DFT results

Q: What does r²SCAN+rVV10 give for Ag<sub>3</sub>Bi<sub>4</sub>CaSr<sub>2</sub> (space group #115)?
A: The electron occupation of the 4d subshell per silver atom is 9.9, the mean energy of the filled silver 4d states measured from the Fermi level is -5.19 eV, the electron occupation of the 6s subshell per bismuth atom is 1.9, the mean energy of the filled bismuth 6s states measured from the Fermi level is -11.21 eV, the electron occupation of the 6p subshell per bismuth atom is 4.2 and the mean energy of the filled bismuth 6p states measured from the Fermi level is -2.67 eV.

Task: estimate the DFT-r2SCAN result for Rb5Au4 (space group P21/c).
Answer: electron occupation of the 4p subshell per rubidium atom 6.0, mean energy of the filled rubidium 4p states measured from the Fermi level -12.93 eV, electron occupation of the 5d subshell per gold atom 9.9 and mean energy of the filled gold 5d states measured from the Fermi level -4.02 eV

Task: estimate the DFT-r2SCAN result for AlPd<sub>6</sub>Sc<sub>5</sub> (space group #71).
Answer: electron occupation of the 3d subshell per scandium atom 1.7, mean energy of the filled scandium 3d states measured from the Fermi level -2.55 eV, electron occupation of the 4d subshell per palladium atom 9.3, mean energy of the filled palladium 4d states measured from the Fermi level -3.74 eV, electron occupation of the 3p subshell per aluminum atom 2.5 and mean energy of the filled aluminum 3p states measured from the Fermi level -3.16 eV

Task: estimate the DFT-r2SCAN result for AgAuPt (space group #12).
Answer: electron occupation of the 5d subshell per platinum atom 9.2, mean energy of the filled platinum 5d states measured from the Fermi level -2.42 eV, electron occupation of the 4d subshell per silver atom 9.8, mean energy of the filled silver 4d states measured from the Fermi level -4.46 eV, electron occupation of the 5d subshell per gold atom 9.7 and mean energy of the filled gold 5d states measured from the Fermi level -4.23 eV

Task: estimate the DFT-r2SCAN result for C<sub>3</sub>RuSc<sub>2</sub>W (space group #8).
Answer: electron occupation of the 3d subshell per scandium atom 1.8, mean energy of the filled scandium 3d states measured from the Fermi level -2.85 eV, electron occupation of the 5d subshell per tungsten atom 4.7, mean energy of the filled tungsten 5d states measured from the Fermi level -3.79 eV, electron occupation of the 4d subshell per ruthenium atom 7.0 and mean energy of the filled ruthenium 4d states measured from the Fermi level -3.45 eV

Q: What does r²SCAN+rVV10 give for C4H7N3O4S (space group P21/c)?
A: The electron occupation of the 2p subshell per nitrogen atom is 3.7, the nitrogen 2p band centre (filled states only, valence band top at zero) is -5.14 eV, the electron occupation of the 3p subshell per sulfur atom is 1.3 and the sulfur 3p band centre (filled states only, valence band top at zero) is -6.41 eV.

Task: estimate the DFT-r2SCAN result for PbCuPuS3 (space group P21/m).
Answer: electron occupation of the 6s subshell per lead atom 1.9, lead 6s band centre (filled states only, valence band top at zero) -8.08 eV, electron occupation of the 6p subshell per lead atom 1.4, electron occupation of the 3d subshell per copper atom 9.7, copper 3d band centre (filled states only, valence band top at zero) -2.57 eV and electron occupation of the 6d subshell per plutonium atom 2.2

Task: estimate the r²SCAN+rVV10 result for Br<sub>7</sub>Ga<sub>3</sub>Th (space group #8).
Answer: electron occupation of the 4s subshell per gallium atom 1.9, gallium 4s band centre (filled states only, valence band top at zero) -2.81 eV, electron occupation of the 4p subshell per gallium atom 0.9, electron occupation of the 6d subshell per thorium atom 2.1, electron occupation of the 5f subshell per thorium atom 0.6 and thorium 5f band centre (filled states only, valence band top at zero) -1.55 eV

Task: estimate the DFT-r2SCAN result for silver metagermanate (Ag<sub>2</sub>GeO<sub>3</sub>) (space group #19).
Answer: electron occupation of the 4d subshell per silver atom 9.8, silver 4d band centre (filled states only, valence band top at zero) -2.47 eV, electron occupation of the 4s subshell per germanium atom 0.5, germanium 4s band centre (filled states only, valence band top at zero) -8.63 eV, electron occupation of the 4p subshell per germanium atom 1.0 and germanium 4p band centre (filled states only, valence band top at zero) -5.54 eV

Q: What does DFT-r2SCAN give for TiFe3 (space group Fm-3m)?
A: The electron occupation of the 3d subshell per titanium atom is 3.0, the mean energy of the filled titanium 3d states measured from the Fermi level is -2.08 eV, the electron occupation of the 3d subshell per iron atom is 6.8 and the mean energy of the filled iron 3d states measured from the Fermi level is -2.27 eV.

Task: estimate the r²SCAN+rVV10 result for Ag<sub>2</sub>K<sub>2</sub>NpTe<sub>4</sub> (space group #12).
Answer: electron occupation of the 3p subshell per potassium atom 6.0, potassium 3p band centre (filled states only, valence band top at zero) -14.25 eV, electron occupation of the 4d subshell per silver atom 9.9, silver 4d band centre (filled states only, valence band top at zero) -4.15 eV, electron occupation of the 6d subshell per neptunium atom 2.4 and electron occupation of the 5f subshell per neptunium atom 4.0

Q: What does DFT-r2SCAN give for C<sub>4</sub>NZr<sub>5</sub> (space group #71)?
A: The electron occupation of the 4d subshell per zirconium atom is 2.7, the mean energy of the filled zirconium 4d states measured from the Fermi level is -3.63 eV, the electron occupation of the 2p subshell per carbon atom is 3.3, the mean energy of the filled carbon 2p states measured from the Fermi level is -2.97 eV, the electron occupation of the 2p subshell per nitrogen atom is 4.2 and the mean energy of the filled nitrogen 2p states measured from the Fermi level is -4.36 eV.